Calculated properties

With PET-OMat-S (machine-learned potential), we obtain for Pt6Ni5Si [Cmmm] an energy of formation of -0.22 eV/atom.
With DFT (PBEsol), we obtain for In2BiSe [P4/mmm] a volume of 27.2 Å³/atom.
With hybrid DFT (HSE06), we obtain for MnCo2In3 [P4/mmm] (remark: doubtful: it includes the strain energy of another functional's geometry) an energy of formation of 0.17 eV/atom.
Calculations on Sb2AsO2 [C2/m] with rev-vdW-DF2 yield a density of states within about 0.2 eV of the Fermi level of 0.035 states/eV per atom.
With DFT (r2SCAN), we obtain for β-Zn2V2O7 (-3% biaxial strain in the (001) plane) a mean electron mass of 1.42 m_e.
Calculations on Au4Ag4Ge [I4/mmm] with MACE-MPA-0 (machine-learned potential) yield a volume of 18.0 Å³/atom.
With MS-B86bl, we obtain for SrMnPtAs2 [F222] a net moment of 0.00 μB/atom.
With DFT (PBEsol), we obtain for Pd8InSn2 [C2/m] (on the lattice of Au8InSn2) a bulk modulus of 53 GPa.
With DFT-LDA, we obtain for Nb4Al [Fmmm] (+0.75% uniaxial strain along [001]) a density of states within about 0.2 eV of the Fermi level of 0.987 states/eV per atom.
With HSE06+D3(BJ), we obtain for ZnAs2F12 [P-1] (at 6 GPa) a calculated smallest direct gap of 7.190 eV.
With hybrid DFT (HSE06), we obtain for ZrFePd2 [I4/mmm] a bulk modulus of 150 GPa.
With DFT (PBEsol), we obtain for WIn2OF5 [I4mm] a density of states within about 0.2 eV of the Fermi level of 0.600 states/eV per atom.